Simulation summary

Compound; Case; Theory; Remark; Infrared intensity per cell, sum of the two in-plane polarizations [km/mol]
hydroxylated α-cristobalite SiO₂(101) (single silanols, 4.9 OH/nm²); band of the O-H stretch of weakly hydrogen-bonded OH bonded to Al and Si (one mode per cell) at the reacting site before the step Al-O-H* + HfCl4 → Al-O-HfCl3* + HCl (earlier: AlMe3 monomer binds at O-H and loses Me as CH4, then H2O replaces the grafted group's Me with OH, releasing CH4 (twice)), 1.6 nm² cell; PBEsol; "not checked against measurements; rough, from few k-points"; 850